Simulation summary

formula; symmetry; system; theory; remark; anisotropic hyperfine parameter b for ¹⁰⁵Pd (A∥ = a + 2b) [MHz]
C; Fd-3m, #227; Pd substitutional (PdC), charge +1, spin 1/2, about C3v symmetry, nucleus: Pd with 12 C at 1.85 to 2.56 Å, part of the defect, 1.86 Å from the atom with the most spin; PBEsol on HSE06 geometries; "transition-metal guests' couplings missed their lab check; the orbital term is left out, and may be large"; -45.9
rutile SnO2; -; Pd substitutional on Sn (PdSn), charge +1, spin 1/2, about C2v symmetry, nucleus: Pd with 6 O at 1.95 to 2.00 Å, part of the defect, 1.95 Å from the atom with the most spin; DD-PBE0 on HSE06 geometries; "transition-metal guests' couplings missed their lab check; the orbital term is left out, and may be large"; 9.64